When the gas-phase dissociative electron attachment e⁻ + SiH3I → SiH2I + H⁻ is calculated with ωB97M-V//ωB97X-D3(BJ) (remark: not checked against measurements), the thermochemical threshold energy at 0 K is 3.06 eV.
When a Si atom (bonded to 2 O at 1.64 to 1.66 Å and 2 Si at 2.30 to 2.33 Å; bonded to the added O; 0.7 Å into the Si from the Si/SiO2 interface at the channel's upper face) at a Si dangling bond (backed by two Si and one O) with added OH (charge 0; 0.2 Å into the amorphous SiO2 from the Si/SiO2 interface at the channel's upper face) in a stack of HfO2/SiO2 on Si(001) is calculated with HSE06 ΔSCF (remark: atoms' shifts narrowly missed their lab check; one small model of the interface; the frozen core made Si's shifts 12% too large in test molecules), the core-level Si 2p binding-energy shift (relative to the mean line inside the Si without the defect) is 1.46 eV.
We ran r2SCAN+rVV10 on the 6-cation-layer unsupported (001) slab of anatase TiO2 (space group I41/amd) (peroxo groups on both faces, from 2 extra O on each per 57 Å², 2×2 cell) (remark: not checked against measurements) and found that its mean bond length in cation layer 1 (counted from the surface, mean of both faces) is 1.904 Å, its mean bond length in cation layer 2 (counted from the surface, mean of both faces) is 1.942 Å and its mean bond length in cation layer 3 (counted from the surface, mean of both faces) is 1.945 Å.
We ran HSE06 on r2SCAN geometries on S on As's site at the antiphase boundary on (110) in InAs (F-43m, No. 216) (with an in-plane translation away from the ideal structure, q = +1) (remark: not checked against measurements; the reference site may not be converged) and found that its segregation energy (on the site nearest the fault plane, negative if bound) is 0.501 eV and its segregation energy (on the lowest site near the fault, negative if bound) is -0.075 eV.
We ran harmonic transition-state theory on optB88-vdW//rev-vdW-DF2 on Ru(10-15): cyclo[C(CHCH)CCHCHCHCH]* → cyclo[C(CCH)CCHCHCHCH]* + H* (remark: the same calculation in rev-vdW-DF2 missed its lab check on barriers) and found that its log10 of the forward rate constant in s⁻¹ (200 °C) is 11.2, its log10 of the forward rate constant in s⁻¹ (300 °C) is 11.6, its log10 of the forward rate constant in s⁻¹ (400 °C) is 11.8 and its log10 of the backward rate constant in s⁻¹ (300 °C, per site at unit coverages) is 7.1.
When the gas-phase dissociative ionization e⁻ + TiCl4(PH3) → TiCl3(PH3)⁺ + Cl + 2 e⁻ is calculated with ωB97M-V//ωB97X-D3(BJ) (remark: not checked against measurements), the thermochemical threshold energy at 0 K is 10.76 eV.
When a Ga atom (bonded to 5 O; to 4 O without the defect; 3.04 Å from the defect) at interstitial H (charge -1; as H on metal; nearest metals Ga at 1.7 Å, Zn at 1.7 Å, Ga at 3.0 Å, In at 3.3 Å and Ga at 3.4 Å) in a-InGaZnO4 is calculated with r2SCAN meta-GGA (remark: such values missed their lab check; a learned potential made the glass; the structure isn't a minimum in HSE06; usually not the lowest form at this charge), the quadrupole coupling C_Q of ⁷¹Ga is 19.6 MHz and the field-gradient asymmetry η is 0.46.
When the elementary step SiH3OC(CH3)(CHC(CH3)(O))(ads) → acac(ads) + SiH3(ads) on the Mo(110) surface (acac: acetylacetonate) is calculated with r2SCAN+rVV10//rev-vdW-DF2 (remark: the same calculation in rev-vdW-DF2 missed its lab check; it probably has a faster way to split), the energy of the transition state relative to the gas-phase reactant is -4.65 eV.
We ran r2SCAN-D4//ωB97X-D3(BJ) on gaseous InH3 (name: indium trihydride) (remark: not checked against measurements) and found that its vertical ionization energy is 10.39 eV, its adiabatic ionization energy (the cation is in loosely held pieces) is 9.50 eV, its vertical electron affinity is 0.48 eV, its adiabatic electron affinity is 0.67 eV and its anion vertical detachment energy is 1.24 eV.
When CO adsorbed on Si-terminated Mo5Si3(110) is calculated with rev-vdW-DF2 (remark: this method missed its lab check), the adsorption energy (negative if bound) is -1.63 eV and the formation energy (against CH4(g), H2O(g) and H2(g)) is 1.12 eV.
When iridium on the silicon site (Ir(Si)) in sinoite (Si2ON2) is calculated with HSE06 hybrid DFT, the zero phonon line (hole capture at charge -1) is 3.31 eV, the relaxation energy (hole capture at charge -1) is 0.97 eV, the mean phonon energy (hole capture at charge -1) is 80 meV, the classical barrier to nonradiative capture (hole capture at charge -1) is 1.40 eV, the emission peak if radiative (hole capture at charge -1) is 2.33 eV and the emission width at 300 K (hole capture at charge -1) is 0.69 eV.
We ran scalar-relativistic LDA on a pair of neutral Zn and Re atoms in vacuum (lowest potential curve found, separated-atom asymptote set to zero) (remark: not checked against measurements) and found that its interaction energy (0.8 Å apart) is 437.8 eV and its interaction energy (0.9 Å apart) is 261.2 eV.